Calculated properties

compound & space group & theory & result & measured \\
\hline
vanadium boride (V$_{3}$B$_{2}$) & P4/mbm, no. 127 & LDA & crystal density 6.18 g/cm³; formation energy with respect to competing phases -47 meV/atom; DOS(E$_{F}$) 0.33 per eV per atom & density = 5.6 g/cm³ (U3Si2 type) \\
intermetallic Y$_{3}$Co & Pnma, no. 62 & r²SCAN & crystal density 5.12 g/cm³; formation energy with respect to competing phases 28 meV/atom; cohesive energy of the solid 4.30 eV/atom; DOS(E$_{F}$) 0.98 per eV per atom & - \\
Ag3 B1 O3 & R$\bar{3}$c, no. 167 & r²SCAN & crystal density 6.66 g/cm³; formation energy with respect to competing phases -2 meV/atom; cohesive energy of the solid 4.36 eV/atom & - \\
intermetallic CaMg$_{12}$ & I4/mmm, no. 139 & r2SCAN+rVV10 & crystal density 1.75 g/cm³; formation energy with respect to competing phases 15 meV/atom; cohesive energy of the solid 1.86 eV/atom; DOS(E$_{F}$) 0.33 per eV per atom & - \\
Ca3 Fe1 O12 Sc1 Si3 & Ia$\bar{3}$, no. 206 & r2SCAN+U & crystal density 3.68 g/cm³; formation energy with respect to competing phases 2 meV/atom & - \\
F8 Ge1 Sn2 & C2/m, no. 12 & r2SCAN+rVV10 & crystal density 4.47 g/cm³; formation energy with respect to competing phases 24 meV/atom; cohesive energy of the solid 4.20 eV/atom & - \\
intermetallic Rh$_{4}$Zn$_{3}$Al & I4/mmm, no. 139 & r²SCAN & crystal density 9.95 g/cm³; formation energy with respect to competing phases 0 meV/atom; cohesive energy of the solid 4.38 eV/atom; DOS(E$_{F}$) 0.38 per eV per atom & - \\
intermetallic PtBe$_{4}$Al & F$\bar{4}$3m, no. 216 & r²SCAN & crystal density 7.24 g/cm³; formation energy with respect to competing phases 14 meV/atom; cohesive energy of the solid 4.55 eV/atom; DOS(E$_{F}$) 0.17 per eV per atom & - \\
cesium rhodium oxide (Cs$_{4}$RhO$_{5}$) & I4, no. 79 & r²SCAN & crystal density 5.17 g/cm³; formation energy with respect to competing phases 26 meV/atom; cohesive energy of the solid 3.43 eV/atom & - \\
B1 In11 O48 W12 & Cmm2, no. 35 & r2SCAN+U & crystal density 8.14 g/cm³ & - \\
intermetallic BaAl$_{5}$ & P6/mmm, no. 191 & r²SCAN & crystal density 3.46 g/cm³; formation energy with respect to competing phases 76 meV/atom; cohesive energy of the solid 3.49 eV/atom; DOS(E$_{F}$) 0.40 per eV per atom & - \\
NaY4Se5 & Immm & r²SCAN & crystal density 5.32 g/cm³; formation energy with respect to competing phases 2 meV/atom; cohesive energy of the solid 5.03 eV/atom; DOS(E$_{F}$) 0.34 per eV per atom & - \\
As2 Mo1 O6 & Fmm2, no. 42 & r2SCAN+rVV10 & crystal density 4.71 g/cm³; formation energy with respect to competing phases 11 meV/atom; cohesive energy of the solid 4.89 eV/atom & - \\
KUO3 & Pm-3m & r²SCAN & crystal density 6.77 g/cm³; formation energy with respect to competing phases -68 meV/atom; cohesive energy of the solid 6.17 eV/atom & - \\
intermetallic ScIr$_{2}$In & Fm$\bar{3}$m, no. 225 & r²SCAN & crystal density 13.68 g/cm³; cohesive energy of the solid 5.90 eV/atom; DOS(E$_{F}$) 0.113 per eV per atom & - \\
erbium cobalt carbide (ErCoC$_{2}$) & Amm2, no. 38 & r²SCAN & crystal density 8.99 g/cm³; formation energy with respect to competing phases -64 meV/atom; DOS(E$_{F}$) 0.35 per eV per atom & - \\